In3BAs3Sb (Pmm2) by r2SCAN => density of states within about 0.2 eV of the Fermi level 0.050 states/eV per atom
orthorhombic Al1 Cu1 Ti1 Zn1 (Pmmm) by r2SCAN => density of states within about 0.2 eV of the Fermi level 0.631 states/eV per atom, mean Fermi velocity 3.896 10⁵ m/s
half-Heusler ErPtBi by PBEsol (remark: doubtful) => density of states within about 0.2 eV of the Fermi level 2.760 states/eV per atom
Pt3SSe2Te3 (P3m1), +3% uniaxial strain along [1-100] by HSE06+D3(BJ) (remark: doubtful) => density of states within about 0.2 eV of the Fermi level 0.247 states/eV per atom